DFT results

YSc4N5 (100) surface in I4/m, No. 87, 14.4 Å thick film
functional: r2SCAN
mean distance to the nearest neighbour: 2.171 Å
distance between the film's outermost nuclei: 13.54 Å
shortest distance between two atoms: 2.000 Å

FeSn2 in I4/mcm, No. 140, Re_Fe center, 1 of 8 replaced
functional: r2SCAN
remark: not the ground state
substitution energy: 0.0 eV

Hf4ZrC5 in I4/mmm, (110) surface, 4.6 Å film
functional: HSE06
density of states within about 0.2 eV of the Fermi level: 0.050 states/eV per atom

Bi2SO6 in C2/c, No. 15
functional: HSE06
computed widest gap near the Fermi level: 4.058 eV
computed gap between filled and empty levels: 4.058 eV

MgLaSc2Pd4 (11-20) surface in R-3m, No. 166, 6.8 Å thick film
functional: PET-OMAD-S (machine-learned potential)
surface energy: 1.2 J/m²

InAuCuBi in P3m1, No. 156, neutral In_Bi center, 36-atom supercell, elemental reference states
functional: vdW-DF3-opt1
remark: doubtful: it includes the strain energy of another functional's geometry
formation energy: -0.3 eV

MgAg2SiS4 in I-42m, No. 121
functional: optB88-vdW
volume: 22 Å³ per atom

TiMo3S2Te6 in P3m1
functional: OFR2
density of states within about 0.4 eV of the Fermi level: 0.288 states/eV per atom

Cd3HgZn2Se6 in Cm, No. 8
functional: r2SCAN
lattice constant a: 15.60 Å
lattice constant b: 4.214 Å
lattice constant c: 10.16 Å

YLuS3 in Cmcm, (110) surface, 7.1 Å film
functional: r2SCAN
computed smallest direct gap: 2.227 eV

Ti3Al7 in C2/m, (110) surface, 15.0 Å film
functional: SCAN+rVV10
density of states within about 0.2 eV of the Fermi level: 0.460 states/eV per atom

WMoCrC3 (11-20) surface in P3m1, No. 156, 5.7 Å thick film
functional: MACE-MPA-0 (machine-learned potential)
surface energy: 3.1 J/m²